First-principles data

1. β-Si3N4 (P63/m), interstitial N, charge -1, on the N site with 3 Si at 1.73 to 1.74 Å, atom: N with 1 N at 1.54 Å and 3 Si at 1.70 to 2.15 Å, part of the defect: HSE06 ΔSCF on r2SCAN geometries (remark: such values missed their lab check) core-level N 1s binding-energy shift (relative to the mean over N's sites in the perfect crystal) -0.78 eV
2. a-HfO2 with OH coverage of 6.7 nm⁻², N atom (bonded to C and N, and to Hf of the surface) of intact adsorbed 1,2,4-triazole, θ = 0.84 nm⁻²: r2SCAN ΔSCF on r2SCAN+rVV10 geometries (remark: not checked against measurements; one small patch, and a learned potential made the glass) core-level N 1s binding-energy shift (relative to N bonded to C and N in gaseous triazole) -0.64 eV, initial-state part of the N 1s shift (relative to N bonded to C and N in gaseous triazole) 0.89 eV, final-state (screening) part of the N 1s shift (relative to N bonded to C and N in gaseous triazole) -1.53 eV
3. dehydrated amorphous SiO2 surface exposing strained silicon atoms and bearing 1.4 free OH groups per square nanometer, N atom (in C9H24N3Zr; bonded to 2 C and Zr; N-C 1.45 to 1.47 Å, N-Zr 2.12 Å) of reacted Zr(NEtMe)4 (split into C9H24N3Zr (on O and Si) and C3H8N (on Si)), θ = 0.69 nm⁻²: r2SCAN ΔSCF on r2SCAN+rVV10 geometries (remark: not checked against measurements; one small patch, and a learned potential made the glass; the surface is metastable, as it has a lower form; other products may be lower) core-level N 1s binding-energy shift (relative to N bonded to 2 C and Zr in gaseous Zr(NEtMe)4) -0.32 eV, initial-state part of the N 1s shift (relative to N bonded to 2 C and Zr in gaseous Zr(NEtMe)4) 0.39 eV, final-state (screening) part of the N 1s shift (relative to N bonded to 2 C and Zr in gaseous Zr(NEtMe)4) -0.71 eV
4. Ru(0001), with a quarter layer of O in hcp hollows (2×2), N atom (bonded to 2 C) of intact adsorbed 1,2,4-triazole, coverage 0.99 per nm²: RPBE ΔSCF on r2SCAN+rVV10 geometries (remark: not checked against measurements) core-level N 1s binding-energy shift (relative to N bonded to 2 C in gaseous triazole, after adding the adsorbate-free surface's work function) -1.09 eV
5. dimerized Si(100) (2×1) with a monolayer of F, one on each dimer atom, N atom (bonded to 2 C and Si, and to Si of the surface) of intact adsorbed SiMe3(NMe2), θ = 0.85 nm⁻²: r2SCAN ΔSCF on r2SCAN+rVV10 geometries (remark: not checked against measurements) core-level N 1s binding-energy shift (relative to N bonded to 2 C and Si in gaseous SiMe3(NMe2)) 2.43 eV, initial-state part of the N 1s shift (relative to N bonded to 2 C and Si in gaseous SiMe3(NMe2)) 4.44 eV, final-state (screening) part of the N 1s shift (relative to N bonded to 2 C and Si in gaseous SiMe3(NMe2)) -2.01 eV
6. sinoite (disilicon dinitride oxide), pair made of Si-site Al and a missing N atom, charge 0, atom: N with 2 Si at 1.69 to 1.70 Å and 1 Al at 1.78 Å, 1.8 Å from the defect: HSE06 ΔSCF on r2SCAN geometries (remark: such values missed their lab check) core-level N 1s binding-energy shift (relative to the perfect crystal) -0.60 eV